DFT results

Task: estimate the r2SCAN meta-GGA result for SnGe3C2 (space group Cm, #8) (at 4 GPa) (remark: doubtful).
Answer: density of states N(E) averaged over approximately E_F ± 0.2 eV 0.252 states/eV per atom

Q: What does PET-OMAD-S (machine-learned potential) give for BaPdZnGa (space group Cm, #8)?
A: The average volume per atom is 23.8 A^3/atom.

Task: estimate the HSE06 hybrid DFT result for CsNbOBrCl3 (space group P1, #1) (on the lattice of CsVOBrCl3) (remark: without LO-TO splitting).
Answer: highest optical phonon frequency at Γ 1007 cm-1

Q: What does SevenNet-0 (machine-learned potential) give for Co2NiSi3P6 (space group C2, #5) (+2.4% biaxial strain in the (010) plane) (remark: doubtful: it relaxed to a cell whose proportions differ from the given one's by over 8%)?
A: The average volume per atom is 16.4 A^3/atom.

Task: estimate the r2SCAN meta-GGA result for Hf3ZrSn2 (space group P-4m2) (-1.5% biaxial strain in the (001) plane).
Answer: average volume per atom 22.1 A^3/atom

Task: estimate the r2SCAN meta-GGA result for Ta2W (space group I4/mmm, #139).
Answer: unit-cell parameter a 3.247 Å, lattice parameter c 9.837 Å, D_calc 17.47 g/cm³ and nearest-neighbor distance averaged over all atoms 2.787 Å

Task: estimate the DFT-LDA result for AuAsS2 (space group Cm, #8) (on the lattice of AuPS2).
Answer: computed bandgap 0.00 eV

Task: estimate the DFT (PBEsol) result for MgCd2S3 (space group P-3m1) (+1.5% biaxial strain in the (0001) plane) (remark: doubtful: two programs disagree under PBEsol).
Answer: birefringence Δn (n_e − n_o) -0.036

Task: estimate the MACE-MPA-0 (machine-learned potential) result for Cs3BS2O (space group Pm, #6).
Answer: average volume per atom 47.2 A^3/atom

Q: What does DFT (PBEsol) give for La4Cd3Ga (space group R-3m, #166) (on the lattice of La4Zn3Ga)?
A: The density of states N(E) averaged over approximately E_F ± 0.2 eV is 1.083 states/eV per atom.

Q: What does HSE06+D3(BJ) give for SiSe2F5 (space group C2/m, #12) (+1.5% shear strain between [100] and [010])?
A: The minimum optical phonon frequency ω_min at the Γ point (imaginary modes negative) is 42.61 cm-1.

Task: estimate the r2SCAN meta-GGA result for Cu2AlGaSe2Te2 (space group C2, #5).
Answer: computed bandgap 0.85 eV

Task: estimate the PET-MAD-S 1.6 (machine-learned potential) result for SrCaNCl (space group R-3m, #166).
Answer: shear modulus (VRH average) 37.30 GPa, Young's modulus (Voigt–Reuss–Hill average) 91.29 GPa, ΔE (vs. P63mc phase) -4.40 meV/atom, Poisson's ratio (Hill) 0.224, aggregate compressional wave velocity V_P 5.478 km/s and polycrystalline shear wave velocity 3.268 km/s

Task: estimate the AM05+SOC result for YPd2B2C (yttrium palladium borocarbide) (space group I4/mmm, #139).
Answer: density of states N(E) averaged over approximately E_F ± 0.2 eV 0.462 states/eV per atom

Task: estimate the HSE06 hybrid DFT result for MgO (magnesium oxide) (space group F-43m, #216).
Answer: computed lowest direct band-gap energy E_dir 5.222 eV
When MgO (rocksalt, Fm-3m) is measured, the band gap is 7.77 eV (300 K).

Q: What does r2SCAN meta-GGA give for ZrTiNi2Ge4 (space group P4mm, #99) (at 15 GPa)?
A: The minimum optical phonon frequency ω_min at the Γ point (imaginary modes negative) is 113.6 cm-1.

Task: estimate the r2SCAN meta-GGA result for Ni3Ge (space group P63/mmc, #194) (+2.4% uniaxial strain along [1-100], other dimensions held).
Answer: density of states N(E) averaged over approximately E_F ± 0.2 eV 0.666 states/eV per atom, total energy per atom referenced to zero strain 6.178 meV/atom and uniaxial tensile stress (negative in compression) 7.249 GPa

Q: What does HISS give for CaAgMgSi2 (space group I-4m2) (on the lattice of CaAgZnSi2)?
A: The density of states N(E) averaged over approximately E_F ± 0.2 eV is 0.148 states/eV per atom.

Task: estimate the MACE-MPA-0 (machine-learned potential) result for Co4HfNbSi4 (space group Cmmm, #65).
Answer: average volume per atom 13.0 A^3/atom

Task: estimate the HSE12s result for YFeAl2 (space group Cmcm) (remark: doubtful: the cell isn't fully relaxed).
Answer: computed bandgap 0.00 eV

Q: What does B1WC give for SnZnS2 (space group C2, #5)?
A: The computed bandgap is 1.16 eV.

Q: What does HSE06 hybrid DFT give for ZnGeTeO6 (space group P312) (remark: doubtful: it includes the strain energy of another functional's geometry)?
A: The ΔH_f is -1.31 eV/atom.

Q: What does evGW0@PBEsol give for Rh2O3(II)-type indium oxide (-0.75% uniaxial strain along [010])?
A: The computed bandgap is 1.93 eV.
Experiment gives unstrained In2O3 (cubic, Ia-3) a band gap of 2.6 eV (indirect, forbidden).

Task: estimate the r2SCAN+SOC result for AuAgIn2O4 (space group P-6m2, #187) (at 4 GPa).
Answer: density of states N(E) averaged over approximately E_F ± 0.2 eV 0.102 states/eV per atom